Calculations on BePtF₆ [R-3] with r2SCAN meta-GGA yield a hole self-trapping energy of 0.93 eV and a self-trapped hole (STH) level above Ev of 2.09 eV.
Calculations on Cs₄Sb₂O₅ [Cm] with r2SCAN meta-GGA yield a hole self-trapping energy of 0.46 eV and a self-trapped hole (STH) level above Ev of 1.24 eV.